Simulation summary

crystal, case, functional, remark, result
adsorbed Si3H8 reacting with adsorbed Br to give adsorbed SiH3SiH2SiH2 plus adsorbed HBr on the Si-terminated (10-12) surface of NbSi2 precovered with 6.5 Br per nm², supercell area of 1.53 nm², harmonic transition-state theory on RPBE//rev-vdW-DF2, "the surface itself rearranges; an adsorbed state may be short-lived; the layer rearranges into a higher form than its reference, and a lower one may exist; only an estimate, as no saddle converged", "log10 of the forward rate coefficient in s⁻¹ per surface site at 200 °C, for unit coverages of the reactants -15.6; log10 of the forward rate coefficient in s⁻¹ per surface site at 300 °C, for unit coverages of the reactants -10.8; log10 of the forward rate coefficient in s⁻¹ per surface site at 400 °C, for unit coverages of the reactants -7.5; log10 of the backward rate constant in site⁻¹ s⁻¹ at 300 °C and unit coverages -3.7"
formation of 2 NH2* from N2H4* on Mo(321) at a precoverage of 3.0 (CH3)3CN nm⁻², supercell area of 1.67 nm², harmonic transition-state theory on optB88-vdW//rev-vdW-DF2, "the same calculation in rev-vdW-DF2 missed its lab check on clean surfaces' barriers; the layer has a lower arrangement that the search missed; the layer rearranges into a higher form than its reference, and a lower one may exist; the search may have missed a lower arrangement of the layer", "200 °C forward rate constant, log10(k/s⁻¹) 12.3; 300 °C forward rate constant, log10(k/s⁻¹) 12.6; 400 °C forward rate constant, log10(k/s⁻¹) 12.7; log10 of the backward rate constant in site⁻¹ s⁻¹ at 300 °C and unit coverages -17.7"
the reaction RhH(PF3)4* → RhH(PF3)3* + PF3* on Rh(111) precovered with 5.7 CO per nm², 1.57 nm² cell, harmonic transition-state theory on rev-vdW-DF2, "this method missed its lab check on clean surfaces' barriers; may be too fast, as any rise to the separated fragments isn't counted", "200 °C forward rate constant, log10(k/s⁻¹) 12.1; 300 °C forward rate constant, log10(k/s⁻¹) 12.2; 400 °C forward rate constant, log10(k/s⁻¹) 12.3"
reaction NH* + O* → OH* + N* on Si-terminated CoSi2(111) precovered with 5.4 SiCl per nm², supercell area of 1.12 nm², harmonic transition-state theory on r2SCAN+rVV10//rev-vdW-DF2, "the same calculation in rev-vdW-DF2 missed its lab check on clean surfaces' barriers; a lower minimum lies just before the saddle; only an estimate, as no saddle converged", "log10 of the forward rate coefficient in s⁻¹ per surface site at 200 °C, for unit coverages of the reactants 4.9; log10 of the forward rate coefficient in s⁻¹ per surface site at 300 °C, for unit coverages of the reactants 6.6; log10 of the forward rate coefficient in s⁻¹ per surface site at 400 °C, for unit coverages of the reactants 7.7"
reaction SiHCl3* → SiHCl2* + Cl* on Si-terminated MnP-type RhSi(011) (axes b < a < c) precovered with 7.6 Cl per nm², supercell area of 1.58 nm², harmonic transition-state theory on r2SCAN+rVV10//rev-vdW-DF2, "the same calculation in rev-vdW-DF2 missed its lab check on clean surfaces' barriers; the layer rearranges into a higher form than its reference, and a lower one may exist; may be too fast, as any rise to the separated fragments isn't counted", "200 °C forward rate constant, log10(k/s⁻¹) -11.1; 300 °C forward rate constant, log10(k/s⁻¹) -7.1; 400 °C forward rate constant, log10(k/s⁻¹) -4.3; log10(reaction probability per collision from the gas) at 300 °C, site blocking by the layer ignored -20.5"
reaction AlH2(iPr-amd)* → AlH2* + iPr-amd* on Al-terminated Ni2Al3(10-11), "iPr-amd: N,N'-diisopropylacetamidinate", harmonic transition-state theory on RPBE//rev-vdW-DF2, -, "200 °C forward rate constant, log10(k/s⁻¹) 5.4; 300 °C forward rate constant, log10(k/s⁻¹) 6.9; 400 °C forward rate constant, log10(k/s⁻¹) 7.8; log10 of the backward rate constant in site⁻¹ s⁻¹ at 300 °C and unit coverages -2.0; log10 of the reactive sticking coefficient at 300 °C -12.7"
elementary step ZrCl4(ads) + AlH2(ads) → AlH2Cl(ads) + ZrCl3(ads) on Al-terminated D0_23 ZrAl3(110), -, harmonic transition-state theory on optB88-vdW//rev-vdW-DF2, the same calculation in rev-vdW-DF2 missed its lab check on barriers, "log10 of the forward rate coefficient in s⁻¹ per surface site at 200 °C, for unit coverages of the reactants 7.6; log10 of the forward rate coefficient in s⁻¹ per surface site at 300 °C, for unit coverages of the reactants 8.5; log10 of the forward rate coefficient in s⁻¹ per surface site at 400 °C, for unit coverages of the reactants 9.1; log10 of the backward rate constant in site⁻¹ s⁻¹ at 300 °C and unit coverages 11.0"
Al(CH3)2Cl* dissociation to Al(CH3)2* and Cl* on the Al/Ir-terminated IrAl(110) surface at a preadsorbed PF3 coverage of 2.9 nm⁻², supercell area of 1.02 nm², harmonic transition-state theory on rev-vdW-DF2, "this method missed its lab check on clean surfaces' barriers; a bond is so stretched that an adsorbate may be little more than its pieces; it may split as it lands; no saddle was found on the path; may be too fast, as any rise to the separated fragments isn't counted", "200 °C forward rate constant, log10(k/s⁻¹) 9.2; 300 °C forward rate constant, log10(k/s⁻¹) 10.0; 400 °C forward rate constant, log10(k/s⁻¹) 10.6"
CH3C(CH2)NH2_ads → CH2C(CH2)NH2_ads + H_ads on aluminum-terminated NiAl(100), -, harmonic transition-state theory on RPBE//rev-vdW-DF2, a much lower path may exist, "200 °C forward rate constant, log10(k/s⁻¹) 1.0; 300 °C forward rate constant, log10(k/s⁻¹) 3.2; 400 °C forward rate constant, log10(k/s⁻¹) 4.7; log10 of the backward rate constant in site⁻¹ s⁻¹ at 300 °C and unit coverages 2.5; log10 of the reactive sticking coefficient at 300 °C -2.1"
"loss of one H atom from adsorbed SiH3N(CH3)2 to the Si/Ti-terminated Ti5Si3(0001) surface, leaving SiH2N(CH3)2* and H*", -, harmonic transition-state theory on rev-vdW-DF2, this method missed its lab check on barriers; the program warned about an electronic state; it probably has a faster way to split, "200 °C forward rate constant, log10(k/s⁻¹) 10.2; 300 °C forward rate constant, log10(k/s⁻¹) 10.7; 400 °C forward rate constant, log10(k/s⁻¹) 11.1; log10 of the backward rate constant in site⁻¹ s⁻¹ at 300 °C and unit coverages -0.2; log10 of the reactive sticking coefficient at 300 °C 0.0"
the reaction Ru(dmbd)(CO)2* → Ru(dmbd)(CO)* + CO* on Al/Ru-terminated RuAl(110), "dmbd: 2,3-dimethylbutadiene", harmonic transition-state theory on rev-vdW-DF2, this method missed its lab check on barriers, "200 °C forward rate constant, log10(k/s⁻¹) 10.5; 300 °C forward rate constant, log10(k/s⁻¹) 11.0; 400 °C forward rate constant, log10(k/s⁻¹) 11.4; log10 of the backward rate constant in site⁻¹ s⁻¹ at 300 °C and unit coverages 7.3"
HCOOH* dissociation into HCO* and OH* on Pt(111), -, harmonic transition-state theory on optB88-vdW//rev-vdW-DF2, the same calculation in rev-vdW-DF2 missed its lab check on barriers, "200 °C forward rate constant, log10(k/s⁻¹) 3.1; 300 °C forward rate constant, log10(k/s⁻¹) 4.6; 400 °C forward rate constant, log10(k/s⁻¹) 5.7; log10 of the backward rate constant in site⁻¹ s⁻¹ at 300 °C and unit coverages 9.8; log10 of the reactive sticking coefficient at 300 °C -6.4"
the reaction Si3H8* → SiH3SiH2SiH2* + H* on Si-terminated C54-TiSi2(111) precovered with 3.9 (Cp) per nm², 1.82 nm² cell, harmonic transition-state theory on RPBE//rev-vdW-DF2, "it may split as it lands; the layer has a lower arrangement that the search missed; the barrier may be too high, as the path starts above the reactants' lowest state; the barrier may be too low, as DFT didn't follow the whole path; the reactant is unbound in this method, so this means little", "200 °C forward rate constant, log10(k/s⁻¹) -16.3; 300 °C forward rate constant, log10(k/s⁻¹) -11.4; 400 °C forward rate constant, log10(k/s⁻¹) -8.0"
the reaction cyclo[C(CH3)CH(O)CHCHCH]* → cyclo[C(CH3)CH(O)CHCCH]* + H* on Ir(100), -, harmonic transition-state theory on r2SCAN+rVV10//rev-vdW-DF2, the same calculation in rev-vdW-DF2 missed its lab check on barriers, "200 °C forward rate constant, log10(k/s⁻¹) 5.9; 300 °C forward rate constant, log10(k/s⁻¹) 7.2; 400 °C forward rate constant, log10(k/s⁻¹) 8.2; log10 of the backward rate constant in site⁻¹ s⁻¹ at 300 °C and unit coverages 7.4"
reaction MoH2(cyclo[CCHCHCHCH])(Cp)* → MoH2(Cp)* + cyclo[CCHCHCHCH]* on Si-terminated Mo5Si3(110), -, harmonic transition-state theory on r2SCAN+rVV10//rev-vdW-DF2, the same calculation in rev-vdW-DF2 missed its lab check on barriers, "200 °C forward rate constant, log10(k/s⁻¹) 8.9; 300 °C forward rate constant, log10(k/s⁻¹) 9.7; 400 °C forward rate constant, log10(k/s⁻¹) 10.2; log10 of the backward rate constant in site⁻¹ s⁻¹ at 300 °C and unit coverages -0.3"
"HF dissociation (HF* → F* + H*) on Mo3Si(110), Si terminated, at a F precoverage of 17.7 per nm²", supercell area of 1.35 nm², harmonic transition-state theory on rev-vdW-DF2, "this method missed its lab check on clean surfaces' barriers; the surface itself rearranges; the barrier may be too high, as the path starts above the reactants' lowest state; the layer rearranges into a higher form than its reference, and a lower one may exist", "200 °C forward rate constant, log10(k/s⁻¹) -9.2; 300 °C forward rate constant, log10(k/s⁻¹) -5.8; 400 °C forward rate constant, log10(k/s⁻¹) -3.4"